formula & symmetry & method & average Bader volume of Fe [Å³] & average Bader volume of O [Å³] & average Bader volume of F [Å³] \\
\hline
orthorhombic Fe$_2$OF$_3$ & Cmcm & r²SCAN+U & 8.6 & 13.9 & 12.8 \\